First-principles data

We ran hybrid DFT (HSE06) on rhombohedral Al3O3(PO4) in R3m, no. 160 and found that its net spin moment is 0.0 μB/atom.

When orthorhombic Na2SrCl4 in Cmcm, no. 63 is calculated with DD-r2SCANH with spin-orbit coupling, the E_g^dir − E_g (DD-r2SCANH) is 0.00 eV.

When PbAu3O6 in R-3 (temperature: 300) is calculated with DFT (r2SCAN), the lattice thermal conductivity along the c axis at 300 K (BTE, r2SCAN) is 3.07 W/(m K).

We ran DFT (r2SCAN) on orthorhombic Sr5Al6O14 in Cmc21, no. 36 and found that its B_0 is 99 GPa.